| Formula | Symmetry | Functional | Result |
|---|---|---|---|
| lithium platinum hydride (Li3Pt3H4) | No. 10 | r2SCAN meta-GGA | ΔE_f -0.47 eV atom⁻¹ |
| rhodium copper hydride (Rh2CuH3) | No. 164 | r2SCAN meta-GGA | ΔE_f 0.03 eV atom⁻¹ |
| radium gallium rhenium nitride (RaGaReN4) | No. 82 | DFT (PBEsol) | ΔE_f -0.47 eV atom⁻¹ |
| rhombohedral potassium niobate | No. 160 | r2SCAN meta-GGA | magnetic moment 0.00 μB per atom |
| thallium copper selenide (TlCu3Se2) | No. 12 | r2SCAN meta-GGA | ΔE_f -0.24 eV atom⁻¹ |
| Tl2TeCl6 | No. 225 | HSE06 hybrid DFT | theoretical smallest direct gap 3.43 eV |
| Li2Pd intermetallic | No. 140 | r2SCAN meta-GGA | ΔE_f -0.31 eV atom⁻¹ |
| Sr2ZnO2Cl2 | No. 139 | r²SCAN+rVV10 | ΔE_f -2.64 eV atom⁻¹ |